Simulation summary

[DFT-r2SCAN] CaNiSi (space group P21/c, #14): abs. cross section per particle volume (small sphere in water, 400–700 nm) = 21 μm²/μm³, abs. cross section per particle volume (small sphere in water, 700–1350 nm) = 5.8 μm²/μm³
[r²SCAN+rVV10] EuTe (space group Pm-3m): abs. cross section per particle volume (small sphere in water, 400–700 nm) = 8.2 μm²/μm³, abs. cross section per particle volume (small sphere in water, 700–1350 nm) = 4.5 μm²/μm³